| Crystal | Case | Functional | Shortest bond from adsorbate Ti to surface Co [Å] | Shortest bond from adsorbate N to surface Co [Å] | Largest change in Ti-N bond length on adsorption [Å] | Largest change in C-N bond length on adsorption [Å] | Largest change in C-H bond length on adsorption [Å] |
|---|---|---|---|---|---|---|---|
| Ti(NMe2)4 adsorbed on bare Co(0001) | coverage 0.68 per nm², intact | r²SCAN+rVV10 | 2.71 | 2.09 | 0.113 | 0.024 | -0.014 |